| crystal | symmetry | system | functional | result | experimental value |
|---|---|---|---|---|---|
| ordered Ta$_{0.2}$Nb$_{0.8}$C | R$\bar{3}$m | strained +1.5% in shear between [11$\bar{2}$0] and [0001] | PBE | density of states within about 0.2 eV of the Fermi level 0.385 states/eV per atom; energy relative to the unstrained cell 1.937 meV/atom; shear stress 3.640 GPa | - |
| ordered Hf$_{0.5}$Ti$_{0.5}$Si$_{2}$ | Amm2 | strained +3.6% in shear between [010] and [100] | PBE | density of states within about 0.2 eV of the Fermi level 0.248 states/eV per atom; energy relative to the unstrained cell 8.052 meV/atom; shear stress 4.639 GPa | - |
| rock-salt TiN | Fm-3m | - | PBE | density of states within about 0.2 eV of the Fermi level 0.422 states/eV per atom; mean Fermi velocity 7.051 10⁵ m/s; shear modulus (Hill average) 188.8 GPa; Young's modulus (Hill average) 462.2 GPa; elastic constant C11 579.7 GPa; elastic constant C12 128.5 GPa | shear modulus 192 GPa (cubic), Young's modulus 350 GPa, C11 625 GPa (cubic), C12 165 GPa (cubic) |
| Li2CoMnO4 | I-4m2 | - | PW91 | density of states within about 0.2 eV of the Fermi level 0.348 states/eV per atom; spin polarisation near the Fermi level -19.71 %; largest spin moment on one atom 3.301 μB | - |